[HSE06] BaZnBe2(BO3)2F2 (P-3, no. 147): magnetic moment = 0.00 μB per atom
[HSE06] MgCN2 (R-3m, no. 166): calculated direct band gap = 5.94 eV
[Boltzmann transport with scattering in proportion to the density of states (r²SCAN's bands fitted to HSE06's, with spin-orbit coupling)] WC-type HfS (P-6m2): thermoelectric power of the undoped compound at 300 K, with relaxation time inversely proportional to the density of states = 59 uV/K, Seebeck coefficient at 300 K and an electron concentration of 10²⁰ cm⁻³ with a scattering rate proportional to the density of states = 125 uV/K, S (p = 10²⁰ cm⁻³, T = 300 K, τ⁻¹ ∝ DOS) = 12 uV/K
[r²SCAN+rVV10] thallium cadmium zinc sulfide (Tl2Cd2ZnS4) (Ibam, no. 72): crystallographic density Dx = 6.19 g/cm³, cohesive energy Ec = 3.01 eV per atom
[r²SCAN, for one domain at 0 K] lithium gallium tantalum nitride (LiGa2TaN4) (Pc, no. 7): magnitude of the longitudinal piezoelectric coefficient d33 along c = 5.8 pC/N
[PBEsol] hafnium rhodium oxide (Hf3RhO) (Cmcm, no. 63): magnetic moment = 0.00 μB per atom
[r2SCAN] paracostibite (CoSbS): formation energy from the elements = -0.37 eV per atom
[r2SCAN] zinc gallium rhodium oxide (Zn2Ga3RhO8) (R-3m, no. 166): volume = 10.5 Å³ per atom
[r²SCAN+rVV10] ordered Ga0.125Al0.875Sb (F-43m, no. 216): volume = 29.1 Å³ per atom
[HSE06] indium oxide (In16O17) (I-4m2, no. 119): calculated direct band gap = 0.99 eV
[r²SCAN+rVV10] Be4VS5 (P3m1): shear modulus μ = 59 GPa, E-modulus = 146 GPa
[r2SCAN] WC-type VN (P-6m2, no. 187): crystallographic density Dx = 6.36 g/cm³, E_hull (compound itself excluded from the hull) = -188 meV atom⁻¹, cohesive energy Ec = 6.09 eV per atom, Fermi-level density of states = 0.10 per eV per atom [experimental value: VN (Fm-3m): density = 6.1 g/cm³ (given as specific gravity); VN (cubic, Fm-3m): cohesive energy = 6.24 eV per atom (atomization enthalpy at 298 K, thermochemical cycle)]